Simulation summary

formula	symmetry	case	theory	remark	result
amorphous SiO$_2$ after drying, with 1.4 free OH/nm² and exposed, strained Si centers	-	surface O atom (bonded to 2 Si, and to Hf of the adsorbate; 0.8 Å below the adsorbate-free surface's top heavy atom) beside intact adsorbed Hf(OMe)4, surface concentration Γ = 0.69 nm⁻²	r2SCAN on r2SCAN+rVV10 geometries	one small patch, and a learned potential made the glass; the surface is metastable, as it has a lower form; at best metastable, as a reacted form is lower	Bader charge of O (ground state) -1.52 e; Bader charge of O (with the core hole, counting its charge) -0.89 e
germanium	-	S$_\text{Ge}$, spin magnetic moments of 0 and 1 μB in charge states +2 and +1, respectively	DFT-r2SCAN	-	mass-weighted displacement ΔQ between the charge states (+2/+1) 0.63 amu^½ Å; largest displacement of an atom between the charge states (+2/+1) 0.01 Å
pair of neutral He and Li atoms in vacuum	-	energies in the center-of-mass system, collision at zero impact parameter, lowest state found	scalar-relativistic MP2	not checked against measurements	distance of closest approach (at 1000 eV) 0.0641 Å
gaseous Ta(iPr)Cl4	-	name: tetrachloro(isopropyl)tantalum	binary-encounter-Bethe (BEB) theory on Hartree-Fock orbitals with an ωB97M-V threshold	not checked against measurements; Hartree-Fock's electronic state may differ from DFT's	peak total electron-impact ionization cross section 23.4 Å²; electron energy at the peak of the ionization cross section 74 eV
cubic magnesium monoxide	Fm$\bar{3}$m	Mg knock-on, 6-fold coordinated by O, 184 atoms in the cell, 0 K, knock-on direction ≈3° from [110] and 43° from an outward bond vector, Mg atom 3.0 Å ahead and 0.1 Å off that line	r2SCAN molecular dynamics	-	farthest excursion of the struck atom (after a recoil of 11.9 eV) 1.36 Å; farthest excursion of the struck atom (after a recoil of 17.2 eV) 1.65 Å; farthest excursion of the struck atom (after a recoil of 20.6 eV) 1.80 Å; farthest excursion of the struck atom (after a recoil of 24.8 eV) 1.93 Å; farthest excursion of the struck atom (after a recoil of 29.7 eV) 2.04 Å; farthest excursion of the struck atom (after a recoil of 32.6 eV) 2.09 Å
Ga-Zn-O in the amorphous phase (Ga:Zn at. ratio 1:1)	-	Zn atom (bonded to 4 O; 3.50 Å from the defect) at interstitial H (charge -1; as a hydroxyl; nearest metals Zn at 2.5 Å, Ga at 2.6 Å, Zn at 2.6 Å, Zn at 2.6 Å and Zn at 2.6 Å)	HSE06 on r2SCAN geometries	such values missed their lab check; a learned potential made the glass; it may ionize in a larger cell; metals trap two of the electrons, and in HSE06 such forms are almost never as stable as charge +1; includes a lasting rearrangement of the glass	quadrupole coupling C_Q of ⁶⁷Zn -25.9 MHz
CH$_3$CCH adsorbate on the Hf/N-terminated HfN(100) facet	-	-	detailed balance with unit sticking on optB88-vdW//rev-vdW-DF2	the same calculation in rev-vdW-DF2 missed its lab check on binding energies; the program warned about an electronic state	log10 of the desorption rate constant in s⁻¹ (200 °C) -2.5; log10 of the desorption rate constant in s⁻¹ (300 °C) 0.8; log10 of the desorption rate constant in s⁻¹ (400 °C) 3.1
the reaction SiH2* → SiH* + H* on Si-terminated TaSi2(10-12)	-	-	harmonic transition-state theory on optB88-vdW//rev-vdW-DF2	the same calculation in rev-vdW-DF2 missed its lab check on barriers	log10 of the forward rate constant in s⁻¹ (200 °C) 12.9; log10 of the forward rate constant in s⁻¹ (300 °C) 13.0; log10 of the forward rate constant in s⁻¹ (400 °C) 13.0; log10 of the backward rate constant in s⁻¹ (300 °C, per site at unit coverages) 11.0
gas-phase ion-pair formation e⁻ + AlMe(CF3) → AlMe⁺ + CF3⁻ + e⁻	-	-	r2SCAN-D4//ωB97X-D3(BJ)	not checked against measurements	thermochemical threshold energy at 0 K 8.02 eV
In-Ga-Zn oxide (amorphous, 3:1:2 metal atomic ratio)	-	O atom (bonded to 2 In and 1 Ga; 3.08 Å from the defect) at an O vacancy (charge +2; the missing O was bonded to 4 In; nearest metals In at 2.0 Å, In at 2.3 Å, In at 2.4 Å, In at 2.4 Å and Ga at 3.3 Å)	LAK on r2SCAN geometries	such values missed their lab check; a learned potential made the glass; includes a lasting rearrangement of the glass	quadrupole coupling C_Q of ¹⁷O 4.14 MHz
gas-phase reaction SiH3(NSi2H6) + HF → SiH2F(NSi2H6) + H2	-	NSi2H6: disilylamido	transition-state theory on CCSD(T)//PBE0-D3(BJ)	not checked against measurements; the barrier from the reactants' complex may be much higher	log10 of the rate per molecule in s⁻¹ under 100 Pa of the co-reactant (200 °C) -10.3; log10 of the rate per molecule in s⁻¹ under 100 Pa of the co-reactant (300 °C) -8.0; log10 of the rate per molecule in s⁻¹ under 100 Pa of the co-reactant (400 °C) -6.4
4H-carborundum	-	interstitial He (He$_\text{i}$) diffusion, path: the lowest for long-range travel within one plane, charge 0	DFT-PBEsol	a rival form or path lies close; not checked against measurements	lowest principal value of the saddle's elastic dipole less the ground state's orientation average (positive if it expands the crystal) -4.5 eV; middle principal value of the saddle's elastic dipole less the ground state's orientation average (positive if it expands the crystal) 5.4 eV; highest principal value of the saddle's elastic dipole less the ground state's orientation average (positive if it expands the crystal) 8.4 eV
cubic zirconium(III) nitride	Fm$\bar{3}$m	interstitial Cl (Cl$_\text{i}$) diffusion, resting state: Cl_N + kicked-out N	DFT-r2SCAN	not checked against measurements; the small cell strains the interstitial, raising its energy; the small cell strains the saddle, raising its energy	migration barrier for diffusion in three dimensions (without zero-point energy) 2.21 eV; migration barrier for diffusion in three dimensions (with zero-point energy) 2.20 eV
adsorbate-free Ru(0001)	-	N atom (in C8H20N2Si; bonded to H, C and Si, and to Ru of the surface) of reacted SiH2(NHtBu)2 (split into C8H21N2Si (on Ru) and H (on Ru)), surface concentration Γ = 0.63 nm⁻²	PBEsol ΔSCF on r2SCAN+rVV10 geometries	its lab check passed, but had no case like this; other products may be lower	core-level N 1s binding energy (from the Fermi level, calibrated to one measured line) 398.58 eV
alpha-TeO2	P41212	In on Te's site	DFT-r2SCAN	this charge state isn't settled	distance from the In atom to its nearest neighbour, O (charge +1) 2.08 Å; displacement of the In atom from the lattice site (charge +1) 0.11 Å
Ni2Si	Pnma	interstitial Cl	DFT-PBEsol	not checked against measurements	formation energy relative to that of Cl's most stable site (extreme Ni-rich limit, where a native defect costs no energy) 3.67 eV; formation energy relative to that of Cl's most stable site (extreme Si-rich limit, where a native defect costs no energy) 2.21 eV; formation energy relative to that of Cl's most stable site (chemical potentials midway between their two extremes) 2.58 eV